First-principles data

## K2HgSn in Cmcm, No. 63
r²SCAN+rVV10 results
theoretical density: 4.53 g/cm³
atomisation energy per atom: 1.83 eV atom⁻¹

## fcc Sn
r²SCAN+rVV10 results
theoretical density: 7.35 g/cm³
atomisation energy per atom: 3.28 eV atom⁻¹
density of states at the Fermi level: 0.501 per eV per atom
expt.: Sn (I41/amd): cohesive energy 303 kJ/mol, or 3.14 eV per atom (atomisation enthalpy); Sn (white tin (β, body-centred tetragonal), I41/amd): density 7.3 g/cm³

## Pt2ZnGe2 in P-3m1, No. 164
r²SCAN results
theoretical density: 11.89 g/cm³
energy relative to the most stable decomposition products: 133 meV atom⁻¹
atomisation energy per atom: 4.45 eV atom⁻¹
density of states at the Fermi level: 0.43 per eV per atom

## Li2PdNbO2 in P-6m2, No. 187
r²SCAN results
theoretical density: 6.07 g/cm³
energy relative to the most stable decomposition products: 89 meV atom⁻¹
atomisation energy per atom: 5.06 eV atom⁻¹
density of states at the Fermi level: 0.10 per eV per atom